DFT results

At the r2SCAN+rVV10 level, an isolated TiO2(001) slab of 6 cation planes built from the α-PbO2-like Pbcn phase (3 H2O adsorbed per side per 50 Å², (2×1) surface unit cell, indices of the 4.5 × 5.5 × 4.9 Å bulk cell) (remark: not checked against measurements) shows an avg. cation Bader charge, cation layer no. 1 from surface, avg. of both faces of 2.34 e, an avg. cation Bader charge, cation layer no. 2 from surface, avg. of both faces of 2.34 e and an avg. cation Bader charge, cation layer no. 3 from surface, avg. of both faces of 2.35 e.